First-principles data

formula & symmetry & case & method & remark & result \\
\hline
migration of the B atom deeper into Ru at its (0001) surface & - & 1.7 B atoms/nm², from its most stable site on the surface to that up to 2.15 Å deep & r²SCAN+rVV10 + harmonic transition-state theory on rescaled rev-vdW-DF2 geometries and vibrations & not checked against measurements & log10 k (k in s⁻¹) at 200 °C -7.7; log10 k (k in s⁻¹) at 300 °C -4.1; log10 k (k in s⁻¹) at 400 °C -1.6 \\
vapor-phase elimination of atomic Br from SiHBr3 to give SiHBr2 & - & - & ωB97M-V//ωB97X-D3(BJ) & not checked against measurements & ΔE_diss(0 K) 3.86 eV \\
zircon-type hafnium silicate & - & F replacing O, charge 0, spin 1/2, about Cs symmetry, nucleus: O with 1 Si at 1.65 Å and 2 Hf at 2.15 to 2.18 Å, 2.65 Å from the atom with the most spin & r²SCAN on HSE06 geometries & this charge is never the stable one & integrated spin magnetization in the atom's Voronoi volume 0.079 electrons \\
monoclinic (P21/c) Hf0.5Zr0.5O2 with Y on 6.25% of the cation sites, Ti on 3.12% of the cation sites and compensating vacancies on 1.56% of the O sites & - & stress-free, one quasi-random Zr15Hf14Y2TiO63 cell & r²SCAN & not checked against measurements & shortest axis of the pseudocubic unit cell 5.161 angstrom; second-longest pseudocubic lattice parameter 5.209 angstrom; longest edge of the pseudocubic cell 5.315 angstrom \\
silicon-I & - & complex formed by Ge at a substitutional site and S at a substitutional site, charge +2, atom: Si with 3 Si at 2.36 Å and 1 S at 2.40 Å, 2.4 Å from the defect & r²SCAN ΔSCF & such values missed their lab check; one k-point can split like atoms by about 0.3 eV; the frozen core may make Si's shifts 10 to 20% too large & initial-state Si 2p binding-energy shift with respect to the pristine crystal 1.58 eV \\
interstitial H near the interfaces of the HfO2/SiO2/Si(110) structure & - & 0.1 Å into the amorphous SiO2 from interface 3, the second interface of SiO2 with HfO2, bonded to 1 O at charge +1, bonded to 2 Hf at charge -1 & HSE06 & one site in one model; this method missed its lab check & +1/-1 CTL with respect to the VBM of Si 1.10 eV; E_CBM(Si) − ε(+1/-1) 0.02 eV; ε(+1/-1) − E_VBM, a-HfO2 3.69 eV; Ec − E(+1/-1), amorphous HfO2 1.86 eV; ε(+1/-1) − E_VBM, a-SiO2 4.35 eV; Ec − E(+1/-1), amorphous SiO2 3.12 eV \\
OH-terminated α-Al2O3(0001) with 15.3 bridging OH nm⁻² & - & band of the O-H stretch of OH bonded to two Al (the lower in wavenumber of 2 such; one mode per cell) at the reacting site before the step O-H* + SiH2Cl2 → O-SiH2Cl* + HCl, 1.4 nm² cell & rev-vdW-DF2 & such values missed their lab check in r2SCAN+rVV10 & harmonic frequency 3672 cm⁻¹ \\
rhombohedral indium gallium zinc oxide (ZnInGaO4) & R3m & Ge replacing Ga, ordered model, charge +1 & PBEsol & - & nearest-neighbor Ge–O distance (3 O atoms) 1.85 angstrom; force constant k of the Ge–O stretch (3 nearest O atoms) 11.4 eV/Å²; Ge–O distance (4th nearest O atom) 1.90 angstrom; k_stretch(Ge–O) for the 4th nearest O 7.6 eV/Å²; Ge–O distance (5th nearest O atom) 1.92 angstrom; k_stretch(Ge–O) for the 5th nearest O 7.3 eV/Å² \\
pristine hexagonal La2O3(0001) & - & C atom (in C2H6N; bonded to 3 H and N, and to La of the surface; C-N 1.47 Å, C-surface La 3.06 Å) of the adsorbed product of the step Hf(NMe2)4 → Hf(NMe2)3* + NMe2*, coverage 0.83 per nm² & PBEsol ΔSCF on r²SCAN+rVV10 geometries & not checked against measurements; the product may have lower forms; a little less sure, as it converged slowly & C 1s core-electron binding energy shift (ΔCEBE) relative to C coordinated by 3 H and one N in the free TDMAH molecule -1.21 eV \\
hydroxyl-covered monoclinic HfO2(-111) with OH densities of 2.3 nm⁻² (terminal) and 2.3 nm⁻² (bridging) & - & intact adsorbed 1,3-dimethylimidazol-2-ylidene, coverage 0.76 per nm² & r²SCAN on r²SCAN+rVV10 geometries & - & adsorbate-induced VL shift vs. the surface before adsorption -1.13 eV \\
one Ta adatom on free-standing monolayer 1H-MoS2 with one Mo replaced by Nb & - & - & RPBE on r²SCAN+rVV10 geometries & not checked against measurements; a trap on the path costs more to leave; assumes that the spin changes freely & permeation barrier across the sheet, referenced to the landing site 1.81 eV \\
HCO* on Mo(110) with C5H5 preadsorbed at 2.3 nm⁻² & - & 1.75 nm² cell & RPBE//rev-vdW-DF2 & the same calculation in rev-vdW-DF2 missed its lab check on clean surfaces & formation energy E_f with respect to gaseous CH4, H2O and H2 1.27 eV \\
self-trapped holes (a peroxide at charge +2) in amorphous In-Ga-Zn oxide (In:Ga:Zn = 2:1:2) & - & on atoms within a few Å of an O site at the top of the valence band, originally bonded to In at 2.02 Å, In at 2.08 Å, Zn at 2.14 Å, Fermi level at the conduction band minimum, against the perfect film & HISS & a learned potential made the glass; not checked against measurements, and a related check on crystals missed; a single hole may be bound too weakly; one site in one model; includes a lasting rearrangement of the glass & charged-state formation energy (q = +1) 2.45 eV \\
amorphous In-Ga-Zn oxide (In:Ga:Zn = 4:2:3) & - & Zn atom (bonded to 4 O; 3.42 Å from the defect) at an O vacancy holding one H (charge -1; as H on metal; the missing O was bonded to 2 In and 2 Ga; nearest metals In at 1.5 Å, Zn at 1.7 Å, In at 2.3 Å, Ga at 2.8 Å and Ga at 3.7 Å) & r²SCAN & not checked against measurements; a learned potential made the glass; metals trap two of the electrons, and in HSE06 such forms are almost never as stable as charge +1; without the cell's charged background, about 0.2 eV higher per unit of positive charge; with the core hole its sign may differ & initial-state Zn 1s core-level shift (CLS) from the mean Zn binding energy in the defect-free film 0.16 eV; Zn 1s binding energy shift in the initial-state approximation, relative to the same atom without the defect 0.21 eV \\
CrB-type zirconium monosilicide & - & (010) top surface, current in that plane and perpendicular to [001], single crystal with fully diffuse surfaces & r²SCAN + a Boltzmann size-effect model & not checked against measurements; its bulk resistivity comes from a calculation that missed its lab check & square-wire resistivity at 295 K and 5 nm linewidth 74.1 μΩ·cm; square-wire resistivity at 295 K and 10 nm linewidth 44.2 μΩ·cm; square-wire resistivity at 295 K and 20 nm linewidth 28.9 μΩ·cm \\
the reaction RhCp(CO)2* → Rh(cyclo[CCHCHCHCH])(CO)2* + H* on Rh(111) precovered with 5.7 CO per nm² & - & 1.57 nm² cell & rev-vdW-DF2 & this method missed its lab check on clean surfaces' barriers; the barrier may be too high, as the path starts above the reactants' lowest state & ETS − EIS, with the adsorbed reactant as initial state 0.80 eV; reverse activation energy relative to the separately adsorbed products 1.27 eV; ETS relative to the gas-phase reactant -2.59 eV \\
AlN (wurtzite), Be content 25% and Sn content 25% of cation sites & - & stress-free, one quasi-random Al24Be12Sn12N48 cell & PBEsol & the same calculation in r2SCAN+rVV10 missed its lab check & kt2 (electromechanical coupling) 7.0 % \\
an isolated pair of neutral Mg and Tl atoms & - & lowest electronic state found, head-on collision, by centre-of-mass energy & scalar-relativistic ωB97M-V & not checked against measurements; lacks spin-orbit coupling, which matters here & turning-point distance for a collision energy of 1 eV 2.268 angstrom; turning-point distance for a collision energy of 3 eV 2.008 angstrom; turning-point distance for a collision energy of 10 eV 1.668 angstrom; turning-point distance for a collision energy of 30 eV 1.356 angstrom; turning-point distance for a collision energy of 100 eV 1.057 angstrom; turning-point distance for a collision energy of 300 eV 0.806 angstrom \\
initially bare Y2O3(111) slab in the bixbyite structure with 6.2 O/nm² removed and 2 Cl added in place of each & - & 1.94 nm² cell & r²SCAN+rVV10 & a rebuilt layer, which a real surface needn't reach & mean Bader charge of lifted surface Y bonded to 6 Cl from the added atoms, before modification 2.19 e; mean q_Bader(Y) after modification, lifted surface Y bonded to 6 added Cl atoms 2.17 e \\
wurtzite aluminum nitride & P63mc & complex formed by Y replacing Al and an Al vacancy, net spin 2 μB at charge -1 and 1 μB at charge -2, in a metastable form at charge -1 & r²SCAN & such values missed their lab check & photoluminescence linewidth at 0 K for recombination of a conduction-band electron with the defect in charge state -1 0.46 eV; emission bandwidth at 0 K for hole capture by a center of charge -2 0.42 eV \\
a-InGaZnO (In:Ga:Zn = 5:1:6) & - & In atom (bonded to 5 O; 2.49 Å from the defect) at an O vacancy holding two H (charge +2; as one H on metal and a hydroxyl; the missing O was bonded to 3 In; nearest metals In at 2.0 Å, In at 2.3 Å, In at 2.6 Å, In at 2.9 Å and In at 3.3 Å) & r²SCAN & such values missed their lab check, which had only other elements; a learned potential made the glass & C_Q(¹¹⁵In) 209 MHz; EFG tensor asymmetry 0.82 \\
SiOCH model surface of methylated a-SiO2 (2.8 Si-CH3/nm², 1.4 OH/nm²) & - & reaction O-H* + Ru(tmm)(CO)3 → O-Ru(CO)3(tmm·H)* (Ru(tmm)(CO)3 = tricarbonyl(trimethylenemethane)ruthenium) at a full inhibitor layer of pivalic acid (bound by tBuCOOH + OH* → C5H9O2* + H2O; 0.7 per nm²), 1.45 nm² cell, gas at 10 Pa & transition-state theory on HSE06-D3(BJ)//r²SCAN+rVV10 & not checked against measurements; one patch of a glass that a learned potential made; the product can fall back, so it assumes a further step that takes 1 s; the slab may have a lower form; with estimated vibrations & log10(r_net / s⁻¹) per site at 150 °C, competing reactions neglected -14.0; log10(r_net / s⁻¹) per site at 250 °C, competing reactions neglected -14.0; log10(r_net / s⁻¹) per site at 350 °C, competing reactions neglected -13.9 \\
loss of one H from SiHOC(CF3)(CHC(CF3)(O))* to form SiOC(CF3)(CHC(CF3)(O))* and H* on iridium (111) & - & - & RPBE//rev-vdW-DF2 & not checked against measurements & reaction energy with each species adsorbed separately -0.11 eV \\
Nb & Im-3m & free-standing 0.23 nm thick (110) film, 1 atomic layer & RPBE on rescaled r²SCAN geometries & - & density of states at the Fermi level 1.81 states/(eV atom) \\
isolated slab with 6 metal-atom layers built from bulk ferroelectric Pca21 Hf0.5Zr0.5O2 in the (100) orientation & - & polar axis c, Hf and Zr in alternate planes, at +3% biaxial strain, bare & one-shot HSE06 on r²SCAN+rVV10 orbitals and geometries & not checked against measurements; it may have no barrier to the lower form; only metastable; the k-mesh can miss a band edge & electron affinity from the bulk CBM at the positive polar surface 3.50 eV; electron affinity from the bulk CBM at the negative polar surface 3.02 eV \\
Cp adsorbed on N/Ti-terminated TiN(100) & - & - & r²SCAN+rVV10//rev-vdW-DF2 & the same calculation in rev-vdW-DF2 missed its lab check & ΔEf [CH4(g)/H2(g) reference] 5.30 eV \\
reaction 7 Al(CH3CH(CH2)CH3)3(g) + Ti(N(CH3)2)4(g) → Al3Ti(s) + 4 Al(CH3CH(CH2)CH3)2(N(CH3)2)(g) + 13/2 CH3CH(CH3)CH3(g) + 13/2 CH3C(CH2)CH3(g) & - & - & ωB97M(2) with measured sublimation enthalpies and rev-vdW-DF2's formation energy of the solid & the same calculation in ωB97M-V missed its lab check & enthalpy change of the reaction at 298 K -1.39 eV \\
zinc-blende InP & F-43m & interstitial Ni, neutral, 1e20 defects/cm³, 300 K, relaxation-time approximation & HSE06 (partly with r²SCAN force constants) + T-matrix and Boltzmann transport & the same calculation in r2SCAN missed its lab check; rough, as an atom is too loosely held to be harmonic & frequency up to which the spectral thermal conductivity integrates to 50% of κ_lat 0.90 THz; cutoff phonon mean free path for 50% accumulation of κ_lat 610 nm \\
cubic copper (Cu) & Fm-3m & Ag substituting for Cu at the unstable stacking fault for 1/2[1-10] slip on (110) & r²SCAN & not checked against measurements & E_seg at the site nearest the fault plane, negative for binding -0.058 eV \\
[CrO3(O2)]²⁻ anion in water & - & tetrahedral, singlet, ligand bound by 1 O; ligand, in any protonation state: peroxide & ωB97M-V/SMD//B3LYP-D4 with 12 explicit outer waters & - & summed IAO partial charge of the outer waters -0.50 e \\
the gas-phase dissociative ionization e⁻ + InCl(AsH3) → In(AsH3)⁺ + Cl + 2 e⁻ & - & - & PBE0-D3(BJ)//ωB97X-D3(BJ) & not checked against measurements & 0 K thermochemical limit for the reaction 9.70 eV \\
Cp adsorbed on Si-terminated ZrSi2(021) (axes c < a < b) & - & - & rev-vdW-DF2 & - & shortest interfacial C–Si bond, adsorbate C to surface Si 1.99 angstrom; shortest interfacial C–Zr bond, adsorbate C to surface Zr 2.82 angstrom; length of the longest C-C bond within the adsorbed species 1.48 angstrom \\